At the r²SCAN+D4 level, tetragonal scandium oxybromide in P4/nmm, tetragonal shows a smallest separation ΔE_min to the next band for near-edge hole states of 0.00 eV, a smallest principal effective mass of holes of 0.78 m_0, a m_h* along the heaviest direction of 3.12 m_0, a separation ΔE between the top valence band and the next lower band at the hole band edge of 0.30 eV and an average in-plane m_h* of 0.78 m_0.